crystal  symmetry  method  ⟨m_h*⟩ [mₑ]
Ti2Sn3O10  Cmm2  r²SCAN+rVV10, averaged at 300 K  2.33